DFT results

ordered Ta$_{0.5}$Nb$_{0.5}$S$_4$ [P422, no. 89] was studied in GGA-PBEsol, where its volume equals 18.4 Å³ per atom.
AgAlO$_2$ (silver aluminate) [R$\bar{3}$m, no. 166] was studied in GGA-PBE, where its calculated smallest direct gap equals 1.701 eV.